Simulation summary

According to r²SCAN, Fe at the Co position (Fe_{Co}) in CoPd2Al3 intermetallic (space group P4/mmm) (1 in 4) (remark: doubtful) has an energy of substitution of 0.6 eV.